First-principles data

Fe2Sb3(10-11) slab [R-3c, no. 167], 5.2 Å slab by HSE06 (remark: doubtful) => vacuum work function 4.57 eV
TiCu2(010) slab [Cmcm, no. 63], 11.3 Å slab by HSEsol => vacuum work function 4.69 eV
Ag3In(100) slab [Pmmn, no. 59], 9.4 Å slab by PBEsol => vacuum work function 4.53 eV
LaAu3Ge [Cm], (010) surface, 6.5 Å film by HSE06 => vacuum work function 3.67 eV